Q: What does PBEsol give for cubic ordered Mg2Si0.5Ge0.5O4 (#216) (+1.5% biaxial strain parallel to (001))?
A: The volume is 9.9 Å³/atom.